Calculated properties

| compound | symmetry | case | method | result |
|---|---|---|---|---|
| MoPt3Pd3 | P63/m | - | r2SCAN+rVV10 | formation energy -0.21 eV per atom |
| monoclinic Ge8Si5C3 | Cm | P_Si defect (site 1 of 5), 1 in every 15 substituted | BEEF-vdW | density of states within about 0.4 eV of the Fermi level 0.159 states/eV per atom |
| tetragonal NbVGe2Sb2 | P4mm | - | HSE06 | density of states within about 0.4 eV of the Fermi level 0.190 states/eV per atom |
| Ba2Pt3CuGe4 | P-4m2 | neutral Ge-on-Pt antisite (5-fold site), 30-atom cell | LDA | density of states within about 0.4 eV of the Fermi level 0.486 states/eV per atom |
| orthorhombic Sr7Pd2Ag2 | Imm2 | neutral Vac_Ag defect (7-fold site), 33 atoms per supercell | r2SCAN+SOC | density of states within about 0.4 eV of the Fermi level 0.607 states/eV per atom |
| tetragonal AgInS2 | - | Re_In defect, 1 in every 8 substituted | PBEsol | lattice constant a 5.752 Å; lattice constant c 11.35 Å; mean distance from the doped site to its 4 nearest neighbours 2.246 Å; change in volume per atom -1.594 % |
| CaIr2SiGe | P4/nmm | (100) surface, 4.1 Å film | r²SCAN | mean distance to the nearest neighbour 2.469 Å; distance between the film's outermost nuclei 2.181 Å; shortest distance between two atoms 2.328 Å |
| (11-20)-oriented rhombohedral Ga3Al2P4Sb surface | R3m | film thickness 5.9 Å | r²SCAN | ionization energy 5.33 eV |